DFT results

Task: estimate the r2SCAN meta-GGA result for trigonal MnFe₂Co₄Pt₂ (space group P3m1) (biaxially strained by +2% in the (0001) plane, cell otherwise fixed).
Answer: magnetic moment 1.9 Bohr magnetons per atom

Task: estimate the r2SCAN meta-GGA result for tetragonal Fe₂PtPdNi₂ (space group P4/mmm).
Answer: magnetic moment 1.4 Bohr magnetons per atom

Task: estimate the DFT (PBEsol) result for rhombohedral GaCoF₆ (space group R3̄) ([0001] axis strained by +1.5%, remaining dimensions unchanged).
Answer: magnetic moment 0.5 Bohr magnetons per atom

Task: estimate the GAM result for orthorhombic MnRhAsO (space group Pmmn) (AFM ↑↓↑↓).
Answer: magnetic moment 0.0 Bohr magnetons per atom

Q: What does DFT (PBEsol) give for cubic NaCrF₆ (space group Fm3̄m)?
A: The magnetic moment is 0.1 Bohr magnetons per atom.

Task: estimate the vdW-DF-cx result for Mn2Ir3Zn (space group P4/mmm) (remark: not the ground state).
Answer: magnetic moment 0.2 Bohr magnetons per atom

Experiment gives unstrained Fe3Pt (Cu3Au (L1_2) type, ordered, Pm-3m) a saturation moment per atom of 2.2 μB (extrapolated to 0 K, magnetization).
Task: estimate the DFT (PBEsol) result for L12 Fe₃Pt (space group Pm3̄m) (ε_biax = +1% in the (111) plane).
Answer: magnetic moment 2.1 Bohr magnetons per atom

Task: estimate the DFT-LDA result for rock-salt CoO (space group Fm3̄m) (remark: not the ground state).
Answer: magnetic moment 1.3 Bohr magnetons per atom

Q: What does PBEsol+SOC give for hexagonal CuCoAl (space group P6̄2m)?
A: The magnetic moment is 0.2 Bohr magnetons per atom.

Q: What does r2SCAN-L give for orthorhombic WCo₅Pd₂ (space group Fmmm)?
A: The magnetic moment is 0.7 Bohr magnetons per atom.

Task: estimate the HSE06 hybrid DFT result for tetragonal Sc₂MnAuC (space group P4/mmm) (remark: not the ground state; doubtful).
Answer: magnetic moment 0.7 Bohr magnetons per atom

Task: estimate the r2SCAN meta-GGA result for rhombohedral BiTiF₆ (space group R3̄) (-0.75% uniaxial strain parallel to [0001]).
Answer: magnetic moment 0.1 Bohr magnetons per atom

Q: What does DFT-LDA give for tetragonal FeIr₄In₃ (space group P4/mmm)?
A: The magnetic moment is 0.5 Bohr magnetons per atom.

Q: What does HSE06 hybrid DFT give for rhombohedral ScCr₂AlO₆ (space group R3) ([0001] axis strained by +1.6%, remaining dimensions unchanged)?
A: The magnetic moment is 0.6 Bohr magnetons per atom.

Q: What does MVS give for cubic CoNi₇ (space group Fm3̄m)?
A: The magnetic moment is 0.9 Bohr magnetons per atom.

Q: What does DFT (PBEsol) give for Fe4GaAl5 (space group P4/mmm) (spins alternating (100) planes)?
A: The magnetic moment is 0.0 Bohr magnetons per atom.

Q: What does sX-LDA give for PbMoF6 (space group P312) (+3% uniaxial strain along [0001], other dimensions held)?
A: The magnetic moment is 0.2 Bohr magnetons per atom.

Q: What does DFT (PBEsol) give for Li3NpS4 (space group Fmmm)?
A: The magnetic moment is 0.2 Bohr magnetons per atom.

Task: estimate the PBEsol+SOC result for tetragonal MnCo₂Al₅ (space group I4/mmm).
Answer: magnetic moment 0.2 Bohr magnetons per atom

Q: What does DFT (PBEsol) give for tetragonal NdBiSbO₄Br (space group I4/mmm) (in the NdBiSbO₄I lattice)?
A: The magnetic moment is 0.4 Bohr magnetons per atom.

Task: estimate the WC result for cubic MnPtNiSn (space group F4̄3m) (external pressure of 4 GPa).
Answer: magnetic moment 1.0 Bohr magnetons per atom

Task: estimate the DFT-LDA result for Ag3Mn3VSe8 (space group R-3m).
Answer: magnetic moment 0.8 Bohr magnetons per atom

Task: estimate the HSE06 hybrid DFT result for tetragonal Cs₂CrF₄ (space group I4/mmm) (remark: not the ground state).
Answer: magnetic moment 0.0 Bohr magnetons per atom

Task: estimate the HSEsol result for Gd3Pb7 (space group Cmmm) (on the lattice of Gd3Sn7).
Answer: magnetic moment 2.1 Bohr magnetons per atom